Simulation summary

PBEsol predicts that calcium disilicide (CaSi2) (space group I4_1/amd) (keeping the LaSi2 lattice) has a mean NN distance of 2.594 Å and a mean bond length between the Ca site and its 12 nearest neighbours of 3.204 Å.

PBE predicts that ScLuTi2O6 (space group P-3m1) (+2.4% biaxial strain in the (10-10) plane, other dimensions held) has a mean NN distance of 2.060 Å, a shortest bond length from O to its first coordination sphere of 1.967 Å and a longest O–neighbour distance in the first coordination sphere of 2.257 Å.

r²SCAN gives ordered Nb0.75Ta0.25O2 (space group Cmmm) (keeping the Nb3VO8 lattice) a mean NN distance of 1.968 Å.

PBEsol predicts that RhTi (space group Pm-3m) (keeping the MnRh lattice) has a mean NN distance of 2.587 Å and a mean bond length between the Ti site and its 8 nearest neighbours of 2.587 Å.

PBE predicts that WNb3Si8 (space group Immm) (keeping the Mo3WSi8 lattice) has a mean NN distance of 2.610 Å and a mean bond length between the Nb site and its 10 nearest neighbours of 2.632 Å.

PBEsol predicts that Ga2InN3 (space group P3m1) (shear strain of +6.75% between the [11-20] and [0001] directions) has a mean NN distance of 1.981 Å, a shortest bond length from N to its first coordination sphere of 1.923 Å and a longest N–neighbour distance in the first coordination sphere of 2.178 Å.

PBEsol predicts that La2Au4GaSb (space group R-3m) (+2.4% biaxial strain in the (10-10) plane, other dimensions held) has a mean NN distance of 2.933 Å, a shortest bond length from La to its first coordination sphere of 2.985 Å and a longest La–neighbour distance in the first coordination sphere of 3.669 Å.

r²SCAN predicts that YInAlGaO6 (space group R3) (+1% biaxial strain in the (0001) plane, other dimensions held) has a mean NN distance of 1.979 Å, a shortest bond length from In to its first coordination sphere of 2.151 Å and a longest In–neighbour distance in the first coordination sphere of 2.286 Å.

PBEsol predicts that AlIn2As3 (space group P3m1) (-3.6% [11-20] uniaxial strain, lateral dimensions fixed) has a mean NN distance of 2.509 Å, a shortest bond length from In to its first coordination sphere of 2.567 Å and a longest In–neighbour distance in the first coordination sphere of 2.616 Å.

PBE+D3(BJ) gives ordered ReS1.5Te0.5 (space group P3m1) (keeping the Nb2S3Te lattice) a mean NN distance of 2.461 Å and a first-shell ⟨d⟩ at the Re site of 2.403 Å.

PBEsol gives Te3MoO12 (space group P4) (keeping the W3MoO12 lattice) a mean NN distance of 1.893 Å and a mean bond length between the Te site and its 5 nearest neighbours of 1.922 Å.

r²SCAN gives TaTiGe2Si2 (space group F222) (shear strain of +1.5% between the [010] and [001] directions) a mean NN distance of 2.568 Å, a shortest bond length from Ge to its first coordination sphere of 2.547 Å and a longest Ge–neighbour distance in the first coordination sphere of 2.878 Å.

r²SCAN predicts that zirconium diarsenide (ZrAs2) (space group Pnma) (shear strain of +4.5% between the [100] and [010] directions) has a mean NN distance of 2.678 Å, a shortest bond length from Zr to its first coordination sphere of 2.756 Å and a longest Zr–neighbour distance in the first coordination sphere of 2.977 Å.

r²SCAN+rVV10 gives W3NbS8 (space group Pmm2) (keeping the NbW3Se8 lattice) a mean NN distance of 2.446 Å and a mean bond length between the S site and its 3 nearest neighbours of 2.457 Å.

PBE+D3(BJ) gives bismuth tellurochloride (BiTeCl) (space group P6_3mc) ((0001) in-plane biaxial strain of +4.5%, no out-of-plane cell relaxation) a mean NN distance of 3.028 Å, a shortest bond length from Cl to its first coordination sphere of 3.008 Å and a longest Cl–neighbour distance in the first coordination sphere of 3.008 Å.

r²SCAN gives YLa (space group P3m1) (shear strain of +1.5% between the [1-100] and [11-20] directions) a mean NN distance of 3.606 Å, a shortest bond length from Y to its first coordination sphere of 3.559 Å and a longest Y–neighbour distance in the first coordination sphere of 3.722 Å.

r²SCAN predicts that rutile tin dioxide ((110) in-plane biaxial strain of +1.5%, no out-of-plane cell relaxation) has a mean NN distance of 2.081 Å, a shortest bond length from Sn to its first coordination sphere of 2.068 Å and a longest Sn–neighbour distance in the first coordination sphere of 2.098 Å.

PBEsol predicts that PtCoFe (space group P3m1) (keeping the FeCoNi lattice) has a mean NN distance of 2.362 Å and a mean bond length between the Pt site and its 12 nearest neighbours of 2.511 Å.

PBEsol gives InYN2 (space group P4/mmm) (keeping the YScN2 lattice) a mean NN distance of 2.336 Å and a mean bond length between the In site and its 6 nearest neighbours of 2.341 Å.

PBEsol gives ZnCdCaSb2 (space group P3m1) ((0001) in-plane biaxial strain of +2%, no out-of-plane cell relaxation) a mean NN distance of 2.891 Å, a shortest bond length from Ca to its first coordination sphere of 3.230 Å and a longest Ca–neighbour distance in the first coordination sphere of 3.241 Å.

PBE gives ordered Ta0.5Nb0.5Ni3 (space group Pmm2) ((100) in-plane biaxial strain of +1.5%, no out-of-plane cell relaxation) a mean NN distance of 2.575 Å, a shortest bond length from Ta to its first coordination sphere of 2.599 Å and a longest Ta–neighbour distance in the first coordination sphere of 2.679 Å.

PBE gives a freestanding sheet of Sn2ZrSSe5 (keeping the TiSn2SSe5 lattice) a mean NN distance of 2.660 Å, a height difference Δz between the highest and lowest atoms of 3.401 Å and a mean bond length between the Zr site and its 6 nearest neighbours of 2.707 Å.

PBE gives ordered W0.5Mo0.5N (space group Imm2) ((001) in-plane biaxial strain of +3.6%, no out-of-plane cell relaxation) a mean NN distance of 2.203 Å, a shortest bond length from W to its first coordination sphere of 2.228 Å and a longest W–neighbour distance in the first coordination sphere of 2.266 Å.

LDA gives Ta2RuNiSi2 (space group R-3m) (on the lattice of Hf2RuNiSi2) a mean NN distance of 2.485 Å and a mean bond length between the Ta site and its 7 nearest neighbours of 2.671 Å.

PBE predicts that Al3Ga2In3N8 (space group P3m1) (+2.4% [11-20] uniaxial strain, lateral dimensions fixed) has a mean NN distance of 1.985 Å, a shortest bond length from Al to its first coordination sphere of 1.889 Å and a longest Al–neighbour distance in the first coordination sphere of 2.018 Å.

PBEsol gives a sheet of GeSb2SeTe3 (+0.5% biaxial strain in its plane) a mean NN distance of 2.889 Å, a height difference Δz between the highest and lowest atoms of 10.77 Å, a shortest bond length from Sb to its first coordination sphere of 2.760 Å and a longest Sb–neighbour distance in the first coordination sphere of 3.125 Å.

r²SCAN gives a freestanding sheet of SnHf2S3Se3 (strained -3% along both in-plane axes) a mean NN distance of 2.564 Å, a height difference Δz between the highest and lowest atoms of 3.451 Å, a shortest bond length from Hf to its first coordination sphere of 2.501 Å and a longest Hf–neighbour distance in the first coordination sphere of 2.648 Å.

PBE gives Ni3PtCo2Fe6 (space group Pm) ((001) in-plane biaxial strain of +2.4%, no out-of-plane cell relaxation) a mean NN distance of 2.530 Å, a shortest bond length from Fe to its first coordination sphere of 2.502 Å and a longest Fe–neighbour distance in the first coordination sphere of 2.720 Å.

PBE predicts that ZrNbCN (space group P4mm) (+3% uniaxial strain along [001], other dimensions held) has a mean NN distance of 2.271 Å, a shortest bond length from Nb to its first coordination sphere of 2.240 Å and a longest Nb–neighbour distance in the first coordination sphere of 2.462 Å.

PBEsol gives CrHf4N5 (space group I4/m) ((001) in-plane biaxial strain of -3%, no out-of-plane cell relaxation) a mean NN distance of 2.115 Å, a shortest bond length from Hf to its first coordination sphere of 2.115 Å and a longest Hf–neighbour distance in the first coordination sphere of 2.231 Å.

LDA gives a freestanding sheet of SnTiS2Se2 a mean NN distance of 2.468 Å, a height difference Δz between the highest and lowest atoms of 3.072 Å, an a-axis lattice constant of 3.484 Å, a lattice parameter b of 6.348 Å and a mean bond length between the Ti site and its 6 nearest neighbours of 2.482 Å.

PBE+D3(BJ) gives BiSbSe2Br2 (space group P2_1/m) (keeping the BiSbSe2I2 lattice) a mean NN distance of 2.800 Å and a mean bond length between the Br site and its 2 nearest neighbours of 3.013 Å.